{"compound": "CuAgSiSSe2", "space_group": "P21", "method": "DFT (PBEsol)", "volume per atom [Å^3/atom]": 21}
{"compound": "In4BiP3", "space_group": "Imma, orthorhombic", "method": "DFT (PBEsol)", "volume per atom [Å^3/atom]": 30}